Simulation summary

Compound  Symmetry  System  Functional  Result
Co3NiAl4  Im-3m  on the lattice of Co3PtAl4  PBEsol+DMFT  maximum long-time d-shell magnetic moment in the paramagnetic phase 0.287 Bohr magnetons; maximum instantaneous local moment of a d shell 1.356 Bohr magnetons; m*/m_band 1.573
Pt₂Ta  Immm  -  AM05  calculated band gap E_g 0.00 eV